First-principles data

r2SCAN run on MgO (space group Fm-3m), Cr on Mg's site, charge +1, 3 unpaired electrons finished: off-center displacement of Cr = 0.00 Å
r2SCAN-D4//ωB97X-D3(BJ) run on the gas-phase ion-pair formation e⁻ + SiEt(NMe2)3 → SiEt(NMe2)2⁺ + NMe2⁻ + e⁻ (remark: not checked against measurements) finished: thermochemical threshold at 0 K = 8.56 eV
ωB97X-D3(BJ) run on gaseous GaH(OEt)⁺, singlet, cation of: ethoxohydridogallium finished: zero-point vibrational energy = 2.112 eV
PBEsol run on in-plane diffusion of Ni in the Σ3 (111)/[1-10] symmetric tilt GB of BCC W (remark: the same calculation in r2SCAN missed its lab check) finished: Q = E_f + Em along [1-10] (E_f = 0 if no defect must form) = 2.64 eV, Q = E_f + Em along [11-2] (E_f = 0 if no defect must form) = 2.64 eV, minimum activation energy over directions, referenced to bulk diffusion = -2.13 eV, difference between grain-boundary and bulk activation energies plus segregation energy (lowest-barrier direction) = -3.99 eV
transition-state theory on rev-vdW-DF2//r2SCAN+rVV10 run on clean Ru(0001), bis(ethylcyclopentadienyl)ruthenium adsorbed on a full inhibitor layer of bis(dimethylamino)dimethylsilane (bound by SiMe2(NMe2)2 → SiC6H17N2* + ½ H2; 1.9 per nm²), 1.57 nm² of surface per supercell (remark: not checked against measurements; with estimated vibrations) finished: log10 of the first-order rate constant for molecular desorption in s⁻¹ at 150 °C = 11.9
optB88-vdW//rev-vdW-DF2 run on reaction C2H6* → 2 CH3* on Al-terminated θ-CuAl2(001) (remark: the same calculation in rev-vdW-DF2 missed its lab check) finished: Ea from the adsorbed reactant = 2.76 eV, TS energy vs. gas-phase reactant = 2.51 eV
DD-PBE0 run on interstitial H in amorphous In-Ga-Zn oxide (In:Ga:Zn = 1:4:1), 174-atom sample no. 1, Fermi level at the conduction band minimum, against ½H2 (remark: a learned potential made the glass; not checked against measurements; includes a lasting rearrangement of the glass) finished: defect formation energy at the lowest-energy site (q = -1, OH beside two trapped electrons) = -0.45 eV
r2SCAN run on copper (Cu) (space group Fm-3m), stretched along [210], otherwise unconstrained finished: tensile Cauchy stress σ at a strain of 1% = 1.18 GPa, tensile Cauchy stress σ at a strain of 2.5% = 2.90 GPa, tensile Cauchy stress σ at a strain of 5% = 5.17 GPa, tensile Cauchy stress σ at a strain of 6.2% = 5.79 GPa, tensile Cauchy stress σ at a strain of 7.5% = 6.04 GPa, tensile Cauchy stress σ at a strain of 8.8% = 5.83 GPa
r2SCAN+rVV10 run on antipolar orthorhombic Pbca Hf0.5Zr0.5O2 with cation fractions of 6.25% calcium and 12.5% niobium, stress-free, Hf13Zr13Nb4Ca2O64 SQS supercell, one configuration (remark: not checked against measurements) finished: calculated bandgap energy (counting any defect levels) = 3.1 eV
ωB97M-V//ωB97X-D3(BJ) run on the gas-phase protolysis WCl6 + HN(CH3)2 → W(N(CH3)2)Cl5 + HCl finished: Eckart-barrier tunneling enhancement factor at the highest saddle point at 100 °C = 1, Eckart-barrier tunneling enhancement factor at the highest saddle point at 200 °C = 1, Eckart-barrier tunneling enhancement factor at the highest saddle point at 300 °C = 1, Eckart-barrier tunneling enhancement factor at the highest saddle point at 400 °C = 1
r2SCAN run on a-In-Zn-O (In:Zn = 1:5) containing an H_i defect, sample #4, 150 atoms (remark: a learned potential made the glass; the activation energy is too high, to judge by measurements) finished: minimax barrier for long-range diffusion starting at the lowest-energy site, charge state +1 = 1.10 eV
B2GP-PLYP-D3(BJ)//ωB97X-D3(BJ) run on Mo(CO)4(PH3)⁻ formation from gaseous Mo(CO)5(PH3) by electron-induced dipolar dissociation with loss of CO⁺ (remark: not checked against measurements) finished: thermochemical threshold at 0 K = 14.25 eV